DFT-HSE06 predicts that the (010) surface of Mg3Ta2O8 (C2/c) (ending in 2 Mg over 2 O, from the bulk band edges) has an ionization potential of 7.97 eV.
DFT-HSE06 predicts that substitutional silicon on the aluminum site in huntite-type HoAl3(BO3)4 (remark: 4f levels left out) has a (+/0) defect level above the top of the valence band of 6.35 eV, a (+/0) defect level below the bottom of the conduction band of 1.17 eV, a (0/−) defect level above the top of the valence band of 6.49 eV and a (0/−) defect level below the bottom of the conduction band of 1.04 eV.
r²SCAN with HSE06 band edges gives a vacant aluminum site in monoclinic Y4Al2O9 (4e (0.09, 0.68, 0.38)) a no. of unpaired electrons for defect charge -3 of 0.00.
DFT-r2SCAN predicts that a self-trapped hole in CaS3O10 (P21/c) has a polaron stabilization energy of 1.12 eV, a level energy relative to the VBM (E − E_VBM) of 2.64 eV and an energy cost of the lattice distortion of 1.52 eV.
DFT-r2SCAN gives the (001) surface of SrVHTeO6 (P21/c) (ending in O over O and Sr) a filled surface-state position with respect to the VB maximum of 0.10 eV and a mean in-plane tensile surface stress of 0.6 N/m.
r²SCAN with HSE06 band edges predicts that hydrogen at an interstitial site in Pb6B10O21 (#2) has a (+/−) defect level above the top of the valence band of 2.86 eV and a (+/−) defect level below the bottom of the conduction band of 1.50 eV.
DFT-r2SCAN gives the (1 3 2) facet of MgZn2O3 (#44) (MgZn2O3 termination above MgZn2O3) a surface energy averaged over both terminations of 1.28 J/m^2 and a directionally averaged mean tensile surface stress f of -0.8 N/m.
DD-RSH-CAM gives substitutional lead on the bismuth site in NdBi2O4I (#123) (remark: 4f levels left out) a (+/0) defect level above the top of the valence band of 0.09 eV, a (+/0) defect level below the bottom of the conduction band of 2.37 eV, a (0/−) defect level above the top of the valence band of 0.30 eV and a (0/−) defect level below the bottom of the conduction band of 2.15 eV.
r²SCAN with HSE06 band edges predicts that potassium on the sodium site in K2Na4Be2O5 (#136) (4d site at (0, 0.5, 0.25), at the chemical potential limit giving the lowest defect formation energy) has an E_form (EF at midgap) of 0.26 eV.
DFT-r2SCAN predicts that the (0 1 0) facet of YCd4O(BO3)3 (#8) (O termination above B, from the bulk band edges) has an ionization potential of 8.53 eV.
DFT-HSE06 predicts that interstitial H in La2WO6 (Pmn21) (remark: further charges may be stable) has a (+/−) defect level above the top of the valence band of 3.61 eV and a (+/−) defect level below the bottom of the conduction band of 0.73 eV.
DFT-r2SCAN predicts that a neutral vacant niobium site in Sr5Nb5O17 (#58) (2c site (0, 0.5, 0), under Nb-rich conditions) has a defect formation enthalpy ΔHf of 3.03 eV.
DFT-r2SCAN gives the (10-2) surface of CuZn2IrO6 (P21/c) (ending in half a plane of Cu over O) a calculated E_gap at the surface of 0.19 eV.
DFT-r2SCAN predicts that the (110) surface of antiperovskite Mn3NiN (Pm-3m) (ending in MnNiN over 2 Mn) has an electron work function of 4.16 eV.
DFT-HSE06 gives a configurationally random alloy of Ti0.1Hf0.9S3 (#11) a calculated band gap in the presence of spin-orbit coupling of 1.87 eV, a calculated smallest direct band-gap energy Eg,dir of 1.91 eV and a calculated bowing parameter b of the energy gap of 0.37 eV.
DFT-r2SCAN gives the (0 1 0) facet of Ho3GaS6 (#36) (2 S termination above S, from the bulk band edges) (remark: 4f levels left out) an ionization potential of 7.18 eV.